Simulation summary

| formula | system | method | remark | enthalpy relative to the separated reactants at 298 K [kJ/mol] |
|---|---|---|---|---|
| product complex of the gas-phase ligand exchange AlHF2 + AlH3 → AlH2F + AlH2F | 2S+1 = 1 | PW6B95-D3(BJ)//ωB97X-D3(BJ) | not checked against measurements | -185.8 |